Simulation summary

Task: estimate the PET-OMat-S+D3(BJ) (machine-learned potential) result for Mg(S) (site 1 of 2) in S (space group P3₂) (site fraction 1/27).
Answer: substitution energy -1.06 eV